Computed values

formula & method & remark & result \\
\hline
Pnma PtSi(101) on P21/m ZrSe3(001) & r2SCAN+rVV10 & this method failed a lab check: work of separation & work of separation 0.963 J/m² \\
AlTaO$_4$ (010)/FeF$_2$ (001) junction & r2SCAN+rVV10 & - & work of separation 2.43 J/m²; shortest distance across 1.92 Å; interface dipole 0.904 eV \\
Ga$_2$Te$_5$ (101)/Ca$_3$SiO (100) junction & r2SCAN+rVV10 & - & work of separation 1.37 J/m²; shortest distance across 2.35 Å; interface dipole 2.69 eV \\
Re (0001)/As$_2$SO$_6$ (001) junction & r2SCAN+rVV10 & this method failed a lab check: work of separation & work of separation 1.11 J/m² \\
LaPt$_2$ (110)/RuO$_2$ (100) junction & r2SCAN+rVV10 & - & work of separation 3.25 J/m²; shortest distance across 2.16 Å; contact potential -3.16 eV \\
LaRu$_2$ (100)/LaS (100) junction & r2SCAN+rVV10 & - & work of separation 1.91 J/m²; shortest distance across 2.30 Å; contact potential 1.74 eV \\
NaYS$_2$ (10$\bar{1}$4)/Na$_2$S (111) junction, fit 2 & r2SCAN+rVV10 & - & work of separation 0.491 J/m²; shortest distance across 2.68 Å; interface dipole 1.23 eV \\
ScSi (001)/CaF$_2$ (111) junction, fit 3 & r2SCAN+rVV10 & this method failed a lab check: work of separation & work of separation 0.718 J/m² \\
SiB$_3$ (100)/KCl (100) junction & r2SCAN+rVV10 & - & work of separation 0.437 J/m²; shortest distance across 1.94 Å; interface dipole 2.66 eV \\
Cu$_2$CdSnTe$_4$ (101)/SrAl$_4$O$_7$ (110) junction & r2SCAN+rVV10 & - & work of separation 1.03 J/m²; shortest distance across 2.08 Å; interface dipole 1.41 eV \\
FePt (100)/tetragonal HfO$_2$ (001) junction, fit 2 & r2SCAN+rVV10 & this method failed a lab check: work of separation & work of separation 1.31 J/m² \\
Pm-3m LaZn(110) on C2/m Lu2Si2O7(110) & r2SCAN+rVV10 & this method failed a lab check: work of separation & work of separation 1.08 J/m² \\
hexagonal NbN (10$\bar{1}$1)/hexagonal La (0001) junction & r2SCAN+rVV10 & - & work of separation 2.59 J/m²; shortest distance across 2.81 Å; contact potential 0.594 eV \\
P-3m1 SrZn2As2(0001) on R-3m KPrS2(0001) & r2SCAN+rVV10 & - & work of separation 0.341 J/m²; shortest distance across 3.31 Å; interface dipole 1.92 eV \\
YGe (001)/LaTaO$_4$ (100) junction & r2SCAN+rVV10 & this method failed a lab check: work of separation & work of separation 1.30 J/m² \\
Pd$_2$Si (0001)/hexagonal GaN (0001)A junction & r2SCAN+rVV10 & this method failed a lab check: work of separation & work of separation 3.20 J/m² \\
P-3m1 BaMg2Bi2(0001) on Fm-3m CaO(100), fit 2 & r2SCAN+rVV10 & - & work of separation 0.866 J/m²; shortest distance across 1.99 Å; interface dipole 2.32 eV \\
Fm-3m Pt(111) on C2/m In2Ge2O7(110), fit 2 & r2SCAN+rVV10 & this method failed a lab check: work of separation & work of separation 1.45 J/m² \\
Zr (0001)/HoRh (111) junction, fit 4 & r2SCAN+rVV10 & - & work of separation 3.92 J/m²; shortest distance across 2.58 Å; contact potential 0.401 eV \\
P-6m2 NbN(10-10) on Pm-3m SrTl(110) & r2SCAN+rVV10 & - & work of separation 1.61 J/m²; shortest distance across 2.45 Å; contact potential 2.28 eV \\
P-6m2 LiPd(10-11) on I41/amd YVO4(100) & r2SCAN+rVV10 & this method failed a lab check: work of separation & work of separation 1.03 J/m² \\
SrCO$_3$ (001)/WSe$_2$ (0001) junction & r2SCAN+rVV10 & - & work of separation 0.315 J/m²; shortest distance across 3.11 Å; interface dipole -0.309 eV \\
P31c Si3N4(10-10) on Pnma YScO3(100), fit 2 & r2SCAN+rVV10 & - & work of separation 3.58 J/m²; shortest distance across 1.64 Å; interface dipole 3.01 eV \\
NbSe$_2$ (0001)/LaCuO$_2$ (11$\bar{2}$0) junction & r2SCAN+rVV10 & this method failed a lab check: work of separation & work of separation 0.592 J/m² \\
TiN (100)/Cu (110) junction, fit 3 & r2SCAN+rVV10 & - & work of separation 1.87 J/m²; shortest distance across 1.96 Å; contact potential -1.68 eV \\
CaMg$_2$Bi$_2$ (0001)/K$_2$Se (111) junction & r2SCAN+rVV10 & - & work of separation 0.526 J/m²; shortest distance across 2.54 Å; interface dipole 1.58 eV \\
Os (0001)/HfB$_{12}$ (111) junction & r2SCAN+rVV10 & - & work of separation 6.06 J/m²; shortest distance across 2.27 Å; contact potential -0.535 eV \\
R-3c AlF3(10-11) on R-3m Ba3V2O8(0001) & r2SCAN+rVV10 & - & work of separation 0.175 J/m²; shortest distance across 2.89 Å; interface dipole 0.0282 eV \\
I-43d Y2C3(110) on F-43m NiMnSb(110) & r2SCAN+rVV10 & - & work of separation 2.10 J/m²; shortest distance across 1.84 Å; contact potential -2.15 eV \\
MgAl$_2$Se$_4$ (0001)/Ag$_2$O (100) junction & r2SCAN+rVV10 & - & work of separation 0.573 J/m²; shortest distance across 2.72 Å; interface dipole -0.442 eV \\
Au (111)/LiNbO$_2$ (0001) junction & r2SCAN+rVV10 & this method failed a lab check: work of separation & work of separation 1.15 J/m² \\
MgO$_2$H$_2$ (0001)/rhombohedral Ga$_2$O$_3$ (0001) junction & r2SCAN+rVV10 & - & work of separation 0.933 J/m²; shortest distance across 1.75 Å; interface dipole -2.99 eV \\